formula, system, theory, remark, E_form [eV]
dhcp aluminum, "neutral monovacancy (VAl) (site 2 of 2), 48-atom cell, from the pure elements", PBEsol, doubtful: it includes the strain energy of another functional's geometry, 0.89